Compound	Space group	Case	Method	d_min(Sn–Al), q = +1 [Å]	Sn dopant offset from the lattice site at q = +1 [Å]	d_min(Sn–Al), q = 0 [Å]	Sn dopant offset from the lattice site at q = 0 [Å]	d_min(Sn–Al), q = -1 [Å]	Sn dopant offset from the lattice site at q = -1 [Å]
Al8SbAs7	F-43m, No. 216	point defect Sn(Sb), ordered alloy	HSE	2.59	0.09	2.57	0.09	2.54	0.01